Calculated properties

[HSE06+D3(BJ)] (V_N + H) complex near the h-BN/monolayer-WSe2 interface, 1.9 Å into the h-BN from interface 1 (remark: one site in one model; its depth differs with its charge): total spin moment in charge state +1 = 1 Bohr magnetons, minimum bond length at the H atom (H–B bond), charge state +1 = 1.223 Å, Q(H) from IAO analysis, charge state +1 = 0.03 e, peak single-atom spin from Hirshfeld population analysis, on B, in the +1 charge state = 0.27 Bohr magnetons
[DFT (r2SCAN)] amorphous mixed oxide of indium, gallium and zinc in the atomic proportions 5:1:6, O atom (bonded to 2 In and 1 Zn; to 2 In and 2 Zn without the defect; 3.97 Å from the defect) at interstitial H (charge -1; as a hydroxyl; nearest metals Zn at 2.3 Å, In at 2.5 Å, Ga at 2.8 Å, In at 3.0 Å and Zn at 3.2 Å) (remark: such values missed their lab check; a learned potential made the glass; it may ionize in a larger cell; metals trap two of the electrons, and in HSE06 such forms are almost never as stable as charge +1; includes a lasting rearrangement of the glass): ¹⁷O quadrupolar coupling constant C_Q = 4.15 MHz, quadrupolar asymmetry = 0.51
[DFT (r2SCAN)] amorphous Ga-Zn oxide (Ga:Zn = 1:1), Zn atom (bonded to 3 O; to 4 O without the defect; 1.72 Å from the defect) at an O vacancy (charge 0; the missing O was bonded to 1 Ga and 2 Zn; nearest metals Ga at 1.5 Å, Zn at 1.6 Å, Zn at 1.7 Å, Zn at 3.5 Å and Zn at 3.6 Å) (remark: such values missed their lab check; a learned potential made the glass): ⁶⁷Zn quadrupolar coupling constant C_Q = -15.0 MHz, quadrupolar asymmetry = 0.79
[DFT (PBEsol)] polar orthorhombic (Pca21) Hf0.5Zr0.5O2 with N on 3.12% of the anion sites and compensating vacancies on 1.56% of the O sites, (111) film at +2% biaxial strain, one quasi-random Hf16Zr16O61N2 cell, single domain, axis 1 the long one and 3 along the polarization as counted from fluorite (remark: not checked against measurements): elastic constant C11 = 308 GPa, elastic constant C22 = 361 GPa, elastic constant C33 = 369 GPa, elastic constant C23 = 115 GPa, elastic constant C13 = 87 GPa, elastic constant C12 = 111 GPa
[PBE0-D3(BJ) on r2SCAN+rVV10 geometries] amorphous Si40O70 (SiOₓ, x = 1.75), one He atom (remark: not checked against measurements; the glass is a bond-switching model; in some cells a structure isn't fully relaxed): migration barrier from the lowest-energy site to the highest saddle point on the most favorable path through the glass, median across 5 simulation cells = 0.26 eV
[DFT (PBEsol)] amorphous SiO2 with 4.1 OH per nm², band of the antisymmetric C-H stretch of CH3 bonded to C (2 modes per cell) at the reacting site before the step O-H* + O-Ru(EtCp)* → (O)2Ru* + EtCpH (earlier: Ru(EtCp)(dmpd) binds at O-H and loses dmpd as Hdmpd; dmpd = 2,4-dimethylpentadienyl), 1.5 nm² cell (remark: one small patch, and a learned potential made the glass): avg. bond length (stretching bonds) = 1.103 Å
[hybrid DFT (HSE06)] O vacancy near the interface of SiO2 on Si3N4 (model 2), at a depth of 0.6 Å in amorphous SiO2 from interface 1, 2-fold coordinated by Si (remark: one site in one model): total spin moment in charge state +1 = 1 Bohr magnetons, shortest Si-Si distance across the vacancy in charge state +1 = 3.49 Å, peak single-atom spin from Hirshfeld population analysis, on Si, in the +1 charge state = 0.63 Bohr magnetons
[PBEsol on HSE06 geometries] zircon (ZrSiO4), lanthanum–vacancy complex (La_Zr–Vac_O), charge -2, spin 1/2, about Cs symmetry, nucleus: Si with 3 O at 1.69 to 1.72 Å, 3.03 Å from the atom with the most spin: local spin population from Voronoi analysis = 0.097 electrons
[rev-vdW-DF2] the reaction CHCHCHCHC* → CCHCHCHC* + H* on Al/Ru-terminated RuAl(110): C–H distance in the transition state, breaking bond = 1.42 Å, modulus of the imaginary harmonic frequency of the transition structure on a rigid slab = 470 cm^-1, net atomic Bader charges summed over the adsorbate in the transition state = -1.30 e
[DFT (r2SCAN)] t-Hf0.5Zr0.5O2 (space group P42/nmc) with uncompensated vacancies on 3.12% of the O sublattice, ε_xx = ε_yy = -2% referred to the polar phase's (001) plane, this phase's own lowest-energy orientation, one SQS realization, Hf16Zr16O62 (remark: the same calculation in r2SCAN+rVV10 missed its lab check): ε_r^S (static, mean) = 73.1, out-of-plane static dielectric constant at fixed strain, with the fourfold axis along the film normal = 17.9, smallest eigenvalue of the static ε_r tensor at zero strain change = 17.8, middle principal static relative permittivity at fixed strain = 86.3, maximum principal value of the clamped static dielectric tensor (constant strain) = 115.2
[harmonic transition-state theory on optB88-vdW//rev-vdW-DF2] reaction Al(CH3CH(CH2)CH3)(dmap)* → Al(dmap)* + CH3CH(CH2)CH3* on Al-terminated Ni2Al3(10-11), dmap: 1-dimethylamino-2-propoxide (remark: the same calculation in rev-vdW-DF2 missed its lab check on barriers): lg(k_fwd/s⁻¹) at 200 °C = 1.0, lg(k_fwd/s⁻¹) at 300 °C = 3.0, lg(k_fwd/s⁻¹) at 400 °C = 4.5, log10 of the backward rate constant in site⁻¹ s⁻¹ at 300 °C and unit coverages = 2.5
[LAK on r2SCAN geometries] InN (P63mc) with Se on 6.25% of the N sites (2.0×10²¹ cm⁻³), periodic array of neutral dopants, at the undoped r2SCAN lattice, no spin-orbit coupling (remark: not checked against measurements): calculated forbidden energy gap of the dopant-free host = 0.349 eV
[DFT (r2SCAN)] amorphous In-Zn oxide (In:Zn = 5:1), 13 O atoms (those within 4 Å of the defect) at an O vacancy (charge +2; the missing O was bonded to 3 In and 1 Zn; nearest metals Zn at 1.3 Å, In at 2.3 Å, In at 2.4 Å, In at 2.9 Å and Zn at 3.2 Å) (remark: not checked against measurements; a learned potential made the glass; includes a lasting rearrangement of the glass; without the cell's charged background, about 0.2 eV higher per unit of positive charge): mean O 1s ΔBE (initial state, same atoms, defective minus defect-free) = 0.10 eV
[rev-vdW-DF2//r2SCAN+rVV10] clean Si(111)-2×2 with adatoms, reaction GeH3CH3(g) → GeH2CH3* + H* (dissociative adsorption; GeH2CH3 goes to the Si rest atom and H to the Si adatom) at an adatom and the nearest rest atom (bare Si and bare Si), 1.54 nm² cell (remark: not checked against measurements): adsorption energy before reaction (negative if bound) = -0.35 eV, E(product) − E(separated reactants) = -1.92 eV
[rev-vdW-DF2] Mo(CH2CHCHCH2)2(CH2CHCHCH)/Mo(110): longest intra-adsorbate Mo-H bond length = 2.06 Å
[rev-vdW-DF2] the reaction SiI2* → SiI* + I* on Si-terminated HfSi(210) (axes b < c < a): I–Si distance in the transition state, breaking bond = 3.33 Å, modulus of the imaginary harmonic frequency of the transition structure on a rigid slab = 97 cm^-1, net atomic Bader charges summed over the adsorbate in the transition state = -0.78 e, zero-point energy contribution to the forward activation barrier = -0.01 eV